First-principles data

crystal & space group & system & experiment & theory & remark & result \\
\hline
TiNi$_{2}$AuZn$_{2}$ & P4mm & - & - & DFT (PBE) & - & lattice constant a 2.956 Å; lattice constant c 9.530 Å \\
Zn6S5Se & P3m1 & - & - & DFT (PBE) & - & lattice constant a 3.877 Å; lattice constant c 19.03 Å \\
SnSi$_{3}$O$_{8}$ & Cmmm & - & - & r2SCAN meta-GGA & - & lattice constant a 6.021 Å; lattice constant b 6.212 Å; lattice constant c 5.657 Å \\
Sb2WO6 & P-1 & Cl substituting for O (site 12 of 12), 1 in 24 & - & DFT (PBEsol) & - & lattice constant a 7.433 Å; lattice constant b 7.753 Å; lattice constant c 10.33 Å; mean distance from the doped site to its nearest neighbour 2.387 Å; change in volume per atom 4.008 % \\
LiMnAs & P4/nmm & - & LiMnAs (LiMnP type, P4/nmm): density 4.02 g/cm³ (measured density) & DFT (PBEsol) & not the ground state & lattice constant a 3.830 Å; lattice constant c 6.171 Å; density 5.019 g/cm³; mean distance to the nearest neighbour 2.432 Å; shortest distance between two atoms 2.374 Å \\
Fe2CoNi & Pmma & - & - & DFT (PBEsol) & - & lattice constant a 3.518 Å; lattice constant b 3.472 Å; lattice constant c 7.039 Å; density 8.856 g/cm³; mean distance to the nearest neighbour 2.466 Å; shortest distance between two atoms 2.462 Å \\
Nb$_{2}$CAs MAX phase & - & N$_{C}$, 25% N doping & - & r2SCAN meta-GGA & - & lattice constant a 3.345 Å; lattice constant c 11.83 Å; mean distance from the doped site to its 6 nearest neighbours 2.201 Å; change in volume per atom -0.243 % \\
Cs$_{2}$BaHfS$_{4}$ & P$\bar{3}$m1 & K$_{Ba}$, 1 out of 4 & - & DFT (PBE) & - & lattice constant a 4.042 Å; lattice constant c 17.36 Å; mean distance from the doped site to its 6 nearest neighbours 3.142 Å; change in volume per atom -1.300 % \\
beta-GaSe & P63/mmc & - & a = 3.749, c = 15.907 Å, density 5.03 g/cm³ (hexagonal) & PBE+D3(BJ) & - & lattice constant a 3.776 Å; lattice constant c 15.96 Å; density 5.009 g/cm³; mean distance to the nearest neighbour 2.466 Å; mean spacing of the layers 7.981 Å \\
MgSiN$_{2}$ & R$\bar{3}$m & Au$_{Mg}$, 1 out of 7 & - & DFT (PBE) & - & lattice constant a 2.864 Å; lattice constant c 15.12 Å; mean distance from the doped site to its 6 nearest neighbours 2.293 Å; change in volume per atom 4.015 % \\
Ni$_{4}$GaAl$_{3}$ & P4/mmm & In$_{Al}$ (site 1 of 2), 8.33% In doping & - & DFT (PBEsol) & - & lattice constant a 5.755 Å; lattice constant c 2.891 Å; mean distance from the doped site to its 8 nearest neighbours 2.577 Å; change in volume per atom 1.812 % \\
In2PSb & R3m & Sn substituting for In (next to 1 P and 3 Sb), 12.5% Sn & - & DFT (PBEsol) & - & lattice constant a 4.412 Å; lattice constant c 21.57 Å; mean distance from the doped site to its 4 nearest neighbours 2.754 Å; change in volume per atom 1.510 % \\
Ti8C5 & R-3m & - & a = 6.115, c = 14.9 Å (trigonal ordered) & DFT (PBE) & - & lattice constant a 6.135 Å; lattice constant c 14.88 Å \\
Ti3V2Si3 & P63/mcm & - & - & r2SCAN meta-GGA & - & lattice constant a 7.313 Å; lattice constant c 4.924 Å \\
La3YO6 & Pm & - & - & DFT (PBEsol) & - & lattice constant a 5.970 Å; lattice constant b 3.854 Å; lattice constant c 6.655 Å; density 6.525 g/cm³; mean distance to the nearest neighbour 2.330 Å; β of the conventional cell 90.18 ° \\
tetragonal BaF$_4$Sn & - & - & a = 4.344, c = 11.232 Å (tetragonal, powder, precipitated and leached in water, crystallites about 14 by 46 nm, X-ray diffraction), density 5.15 g/cm³ (tetragonal, X-ray density) & r²SCAN+D3(BJ) & - & lattice constant a 4.319 Å; lattice constant c 10.81 Å; density 5.468 g/cm³; mean distance to the nearest neighbour 2.320 Å; mean spacing of the layers 10.81 Å \\